Simulation summary

- BaSrCaTeO6 in Cm: r2SCAN bulk modulus 119 GPa
- titanium tungsten silicide TiWSi4 in F222: PET-OMat-S (machine-learned potential) bulk modulus 179 GPa